Calculations on the reaction O-[C3H9Si]* + Ru(EtCp)2 → O-Ru(EtCp)* + [C3H9Si]EtCp (Ru(EtCp)2 = bis(ethylcyclopentadienyl)ruthenium) at a full inhibitor layer of (dimethylamino)trimethylsilane (bound by SiMe3(NMe2) + H* → SiC3H9* + C2H7N; 2.8 per nm²), less one molecule per cell, on amorphous SiO2 surface with an OH density of 4.1 nm⁻² (1.45 nm² cell) with optB88-vdW//r²SCAN+rVV10 (remark: not checked against measurements; one patch of a glass that a learned potential made; the slab has a lower form) yield an energy change of reaction from isolated reactants to adsorbed products of 2.40 eV.
Calculations on the reaction RuCp2* → Ru(Cp)* + (Cp)* on Ru(10-15) with r²SCAN+rVV10//rev-vdW-DF2 (remark: this method puts whole depositions too far uphill) yield a reaction energy at infinite separation of the adsorbed species of -1.91 eV.
With optB88-vdW//r²SCAN+rVV10, we obtain for the reaction BuPO3H2 → O2P(OH)Bu* + H* (by O-H scission; BuPO3H2 = butylphosphonic acid) on Cu2O(100) with a bridging OH density of 5.6 nm⁻², as a model of the native oxide on Cu (1.43 nm² cell) (remark: not checked against measurements) an energy change of reaction from isolated reactants to adsorbed products of -1.56 eV.
With rev-vdW-DF2, we obtain for the reaction Co(iPr-dad)2* → Co(CH3CH(CH3)NCHCNCH(CH3)CH3)(iPr-dad)* + H* on Co/Si-terminated CoSi(100) (iPr-dad: 1,4-diisopropyl-1,4-diazabutadiene) (remark: this method puts whole depositions too far uphill; an adsorbed state has a lower form, perhaps behind a barrier) a reaction energy at infinite separation of the adsorbed species of -2.06 eV.
Calculations on AlI* → Al* + I* on Mo(110) with r²SCAN+rVV10//rev-vdW-DF2 (remark: this method puts whole depositions too far uphill) yield a reaction energy at infinite separation of the adsorbed species of -0.53 eV.
With rev-vdW-DF2//r²SCAN+rVV10, we obtain for the reaction SnCl4(g) → SnCl3* + Cl* (dissociative adsorption) at two neighbouring top atoms (bare Si and bare Si) on otherwise H-saturated Si(111) (1.15 nm² cell) (remark: not checked against measurements) an overall reaction energy, from the separated reactants to the product of -3.39 eV.
With rev-vdW-DF2, we obtain for the reaction CH3C(C)CH* → CH3C(C)C* + H* on Rh(111) (remark: not checked against measurements) a reaction energy at infinite separation of the adsorbed species of 0.20 eV.
With r²SCAN+rVV10//rev-vdW-DF2, we obtain for EtCp–SiI2 bond cleavage in adsorbed cyclo[C(CH2CH3)(SiI2)CHCHCHCH] on Si-terminated CoSi2(111) (both fragments adsorbed) (remark: not checked against measurements) a reaction energy at infinite separation of the adsorbed species of -0.47 eV.